Calculated properties

Crystal	Space group	Theory	Result
orthorhombic Sr2MgAg2Zn	Ibam	r2SCAN meta-GGA	Ag 4d electron count per atom (filled states) 9.9; occupied Ag 4d band centre relative to EF -5.12 eV; Zn 3d electron count per atom (filled states) 10; occupied Zn 3d band centre relative to EF -7.45 eV
triclinic C12H19CuN5O2S	P-1	r2SCAN+rVV10	N 2p electron count per atom (filled states) 3.3; mean energy of the filled nitrogen 2p states measured from the valence band edge -5.16 eV; H 1s electron count per atom (filled states) 0.6; mean energy of the filled hydrogen 1s states measured from the valence band edge -5.94 eV; S 3p electron count per atom (filled states) 4.4; mean energy of the filled sulfur 3p states measured from the valence band edge -2.84 eV
ZrNb2Ge	Cmcm	r2SCAN meta-GGA	Zr 4d electron count per atom (filled states) 3.1; occupied Zr 4d band centre relative to EF -1.90 eV; Nb 4d electron count per atom (filled states) 4.2; occupied Nb 4d band centre relative to EF -1.93 eV; Ge 4s electron count per atom (filled states) 1.3; occupied Ge 4s band centre relative to EF -9.11 eV
monoclinic TlBaPS4	P21/m	r2SCAN+rVV10	S 3p electron count per atom (filled states) 4.7; mean energy of the filled sulfur 3p states measured from the valence band edge -1.97 eV
orthorhombic HoPtGe	Pnma	r2SCAN meta-GGA	Ge 4p electron count per atom (filled states) 3.0; occupied Ge 4p band centre relative to EF -3.38 eV
orthorhombic calcium monosilicide	Cmcm	r2SCAN meta-GGA	Si 3p electron count per atom (filled states) 3.6; occupied Si 3p band centre relative to EF -2.68 eV
BaAgScSe2S	Cmcm	r2SCAN meta-GGA	Ag 4d electron count per atom (filled states) 9.7; mean energy of the filled silver 4d states measured from the valence band edge -4.05 eV; Ba 5p electron count per atom (filled states) 6.0; mean energy of the filled barium 5p states measured from the valence band edge -12.95 eV; Sc 3d electron count per atom (filled states) 1.6; Se 4p electron count per atom (filled states) 5.0
YNi4P2	P42/mnm	r2SCAN meta-GGA	Y 4d electron count per atom (filled states) 2.4; Ni 3d electron count per atom (filled states) 8.8; occupied Ni 3d band centre relative to EF -2.16 eV; P 3p electron count per atom (filled states) 3.8; occupied P 3p band centre relative to EF -5.01 eV
tetragonal Mg3InGa2	P4/mmm	r2SCAN meta-GGA	Ga 4p electron count per atom (filled states) 2.8; occupied Ga 4p band centre relative to EF -2.99 eV
KZrPS5	C2/m	r2SCAN+rVV10	K 3p electron count per atom (filled states) 6.0; mean energy of the filled potassium 3p states measured from the valence band edge -12.63 eV; Zr 4d electron count per atom (filled states) 2.6; P 3p electron count per atom (filled states) 2.8; S 3p electron count per atom (filled states) 4.6; mean energy of the filled sulfur 3p states measured from the valence band edge -1.97 eV
cubic NiIrZnIn	F-43m	r2SCAN meta-GGA	In 5s electron count per atom (filled states) 1.2; occupied In 5s band centre relative to EF -7.11 eV; In 5p electron count per atom (filled states) 2.6; occupied In 5p band centre relative to EF -4.35 eV
orthorhombic WAl2	Cmcm	r2SCAN meta-GGA	W 5d electron count per atom (filled states) 5.4; occupied W 5d band centre relative to EF -2.43 eV; Al 3p electron count per atom (filled states) 2.1; occupied Al 3p band centre relative to EF -4.05 eV
tetragonal MoPd6Sn	P4/mmm	r2SCAN meta-GGA	Sn 5p electron count per atom (filled states) 2.5; occupied Sn 5p band centre relative to EF -4.34 eV
Tl2HfTe3O12	R-3m	r2SCAN meta-GGA	Te 5s electron count per atom (filled states) 0.7; mean energy of the filled tellurium 5s states measured from the valence band edge -9.71 eV; Te 5p electron count per atom (filled states) 1.2; mean energy of the filled tellurium 5p states measured from the valence band edge -5.61 eV; O 2p electron count per atom (filled states) 5.0; mean energy of the filled oxygen 2p states measured from the valence band edge -2.24 eV
TaW6Mo	P4/mmm	r2SCAN meta-GGA	Ta 5d electron count per atom (filled states) 4.0; occupied Ta 5d band centre relative to EF -2.79 eV; W 5d electron count per atom (filled states) 4.9; occupied W 5d band centre relative to EF -2.94 eV; Mo 4d electron count per atom (filled states) 5.2; occupied Mo 4d band centre relative to EF -3.01 eV
C7H6Cl2N4	P21/c	r2SCAN+rVV10	C 2p electron count per atom (filled states) 2.6; mean energy of the filled carbon 2p states measured from the valence band edge -5.02 eV; H 1s electron count per atom (filled states) 0.7; mean energy of the filled hydrogen 1s states measured from the valence band edge -5.04 eV; N 2p electron count per atom (filled states) 3.3; mean energy of the filled nitrogen 2p states measured from the valence band edge -4.27 eV
orthorhombic Ti5Si2P2	Cmce	r2SCAN meta-GGA	Ti 3d electron count per atom (filled states) 3.0; occupied Ti 3d band centre relative to EF -2.14 eV; Si 3p electron count per atom (filled states) 3.1; occupied Si 3p band centre relative to EF -3.56 eV; P 3p electron count per atom (filled states) 3.8; occupied P 3p band centre relative to EF -4.00 eV
cubic Lu3Ni6Si2	Im-3m	r2SCAN meta-GGA	Lu 5d electron count per atom (filled states) 2.3; occupied Lu 5d band centre relative to EF -2.80 eV; Lu 4f electron count per atom (filled states) 14; occupied Lu 4f band centre relative to EF -4.57 eV; Ni 3d electron count per atom (filled states) 8.9; occupied Ni 3d band centre relative to EF -2.26 eV
Sm11Ni4In9	Cmmm	r2SCAN meta-GGA	In 5p electron count per atom (filled states) 2.2; occupied In 5p band centre relative to EF -1.99 eV
C14 YbOs2	-	r2SCAN meta-GGA	Yb 5d electron count per atom (filled states) 2.2; occupied Yb 5d band centre relative to EF -3.02 eV; Yb 4f electron count per atom (filled states) 13.5; occupied Yb 4f band centre relative to EF -0.78 eV; Os 5d electron count per atom (filled states) 6.8; occupied Os 5d band centre relative to EF -3.10 eV
orthorhombic Cs2AgAlAs2	Ibam	r2SCAN+rVV10	Cs 5p electron count per atom (filled states) 5.9; mean energy of the filled cesium 5p states measured from the valence band edge -9.75 eV; Ag 4d electron count per atom (filled states) 9.9; mean energy of the filled silver 4d states measured from the valence band edge -4.02 eV; Al 3p electron count per atom (filled states) 1.9; As 4s electron count per atom (filled states) 1.6
cubic Sc6Zn2CO	Fm-3m	r2SCAN meta-GGA	Sc 3d electron count per atom (filled states) 1.9; occupied Sc 3d band centre relative to EF -1.47 eV; Zn 3d electron count per atom (filled states) 9.9; occupied Zn 3d band centre relative to EF -6.33 eV; C 2p electron count per atom (filled states) 3.5; occupied C 2p band centre relative to EF -2.76 eV
tetragonal Ba2CuOsO6	I4/mmm	r2SCAN+U	Ba 5p electron count per atom (filled states) 5.9; occupied Ba 5p band centre relative to EF -11.78 eV; Cu 3d electron count per atom (filled states) 9.2; occupied Cu 3d band centre relative to EF -4.67 eV; Os 5d electron count per atom (filled states) 5.1; occupied Os 5d band centre relative to EF -5.41 eV
triclinic C28H24N2O4S2	P-1	r2SCAN+rVV10	C 2p electron count per atom (filled states) 2.9; mean energy of the filled carbon 2p states measured from the valence band edge -4.89 eV; H 1s electron count per atom (filled states) 0.7; mean energy of the filled hydrogen 1s states measured from the valence band edge -5.94 eV; O 2p electron count per atom (filled states) 4.8; mean energy of the filled oxygen 2p states measured from the valence band edge -4.01 eV